compound; system; theory; remark; ionisation energy [eV]
GaTe; sheet, two layers, turned 180°, Te over a hollow; PBE+D3(BJ); -; 4.8
Al2SeS; sheet; revPBE+D3(BJ); doubtful; 6.0
MoTe2; sheet, two layers, turned 180°, Te over a hollow; optB88-vdW; -; 5.1
WTe2; sheet, two layers, parallel, Te over Te; PBEsol; -; 4.7
PtSe2; 2D form, parallel bilayer, Se-on-Pt stacking; LDA; -; 5.3
MoSe2; sheet; r2SCAN; -; 5.5
SnS2; 2D form, bilayer, one layer rotated by 180°, S directly above S; PBE+D3(BJ); -; 6.7
MoS2; 2D form, bilayer, parallel stacking, S above a hollow site; r²SCAN+rVV10; doubtful; 5.5
InGaS2; sheet, two layers, turned 180°, S over S; PBEsol+D3(BJ); doubtful; 6.3
MoSTe; 2D form, bilayer, one layer rotated by 180°, S directly above Mo; PBE+D3(BJ); doubtful; 3.3
WS2; 2D form, bilayer, one layer rotated by 180°, S directly above S; RPBE; -; 5.4
ZrSSe; sheet, two layers, turned 180°, S over S; r²SCAN+rVV10; doubtful; 6.3